PBEsol predicts that hexagonal Ru3VTa2 (P63/mmc) has an enthalpy of formation of -0.22 eV atom⁻¹.
HSE06 gives monoclinic SnCaCl4 (C2/m) (+2.4% equibiaxial strain in (100)) a theoretical direct band gap of 3.921 eV.